{"compound": "CsNbHg6P13", "space_group": "P-3", "method": "HSE06", "calculated band gap [eV]": 0.61}